Computed values

DFT-r2SCAN gives an In atom (bonded to 6 O; 3.66 Å from the defect) at an O vacancy with one H 4.3 Å away (charge -1; as H on metal; the missing O was bonded to 2 In and 1 Ga; the metals nearest to the vacant site are In at 1.8 Å, In at 2.0 Å, In at 2.2 Å, In at 2.3 Å and In at 3.8 Å) in amorphous ternary oxide containing indium and gallium in a mole ratio of 2 to 1 (remark: such values missed their lab check, which had only other elements; a learned potential made the glass; it may ionize in a larger cell; metals trap two of the electrons, and in HSE06 such forms are almost never as stable as charge +1; the sign means little, as η is near 1) a quadrupole coupling C_Q of ¹¹⁵In of 173 MHz and a field-gradient asymmetry η of 1.